| compound | case | theory | remark | initial-state O 1s binding-energy shift (relative to its element's mean in the defect-free film) [eV] | initial-state O 1s binding-energy shift (relative to the same atom without the defect) [eV] |
|---|---|---|---|---|---|
| low-density a-InGaZnO₄ (ρ = 5.53 g/cm³) | O atom (bonded to 2 In and 1 Ga; 3.41 Å from the defect) at interstitial H (charge +1; as a hydroxyl; nearest metals Zn at 2.6 Å, In at 2.7 Å, In at 2.8 Å, Ga at 3.2 Å and Ga at 3.2 Å) | r2SCAN meta-GGA | not checked against measurements; a learned potential made the glass; includes a lasting rearrangement of the glass; without the cell's charged background, about 0.2 eV higher per unit of positive charge; with the core hole its sign may differ | 0.14 | 0.05 |